DFT results

RbIn(SeO4)2 (R-3) / r2SCAN shifted to the HSE06 gap / refractive index at long wavelengths: 1.68 / electronic permittivity: 2.83 / refractive index at 589 nm: 1.70 / birefringence at long wavelengths: 0.006 / birefringence at 589 nm: 0.007 / Abbe number: 48
Pd7BiAs2 (palladium bismuth arsenide) (I4/mmm) / r²SCAN / nearest neighbours (Pd–As): 2.48 Å / nearest neighbours (Pd–Bi): 2.91 Å